DFT results

According to ωB97X-D3(BJ), gaseous ZnHI (name: hydridoiodozinc) has a Zn-H distance of 1.528 Å, a Zn-I distance of 2.411 Å and a H-Zn-I angle of 180 degrees. According to PBE0-D3(BJ), gaseous ZnH(SiMe3) has a Zn-H distance (centre to ligand) of 1.550 Å, a Zn-Si distance (centre to ligand) of 2.376 Å, an intrinsic atomic orbital charge on the central Zn of 0.95 e and a Bader charge on the central Zn of 0.44 e.